First-principles data

Within r2SCAN+rVV10, SrY2Al2Ge2Te3 (space group R3m) is found to have a calculated density of 4.95 g/cc, a signed distance to the hull of all other phases (positive above) of 87 meV/atom, a cohesive energy of 4.42 eV atom⁻¹ and a Fermi-level density of states of 0.08 per eV per atom.
Cu3Sb4Sm3 (space group I-43d) was studied in r2SCAN+rVV10, where its calculated density equals 8.44 g/cc and its signed distance to the hull of all other phases (positive above) equals -13 meV/atom.
Measurements on GeMgO3 (R-3) find a density of 4.97 g/cm³ (ilmenite). Within r2SCAN+rVV10, ilmenite-type GeMgO3 is found to have a calculated density of 5.00 g/cc, a signed distance to the hull of all other phases (positive above) of -3 meV/atom and a cohesive energy of 5.28 eV atom⁻¹.
Within HSEsol, OSn16Te15 (space group Im-3m) is found to have a calculated density of 6.68 g/cc and a signed distance to the hull of all other phases (positive above) of 99 meV/atom.
Within r2SCAN, Al3ClS4 (space group C2) is found to have a calculated density of 2.15 g/cc, a signed distance to the hull of all other phases (positive above) of 95 meV/atom and a cohesive energy of 4.23 eV atom⁻¹.
Within r2SCAN+rVV10, Na2La2Th5 (space group P-3m1) is found to have a calculated density of 8.22 g/cc, a signed distance to the hull of all other phases (positive above) of 30 meV/atom, a cohesive energy of 4.69 eV atom⁻¹ and a Fermi-level density of states of 0.98 per eV per atom.
Within r2SCAN, Hf9N10Rb (space group P-3m1) is found to have a calculated density of 12.25 g/cc, a cohesive energy of 7.08 eV atom⁻¹ and a Fermi-level density of states of 0.16 per eV per atom.
AlCsTe2 (space group C2/m) was studied in r2SCAN+rVV10, where its calculated density equals 4.35 g/cc, its signed distance to the hull of all other phases (positive above) equals 24 meV/atom and its cohesive energy equals 3.37 eV atom⁻¹.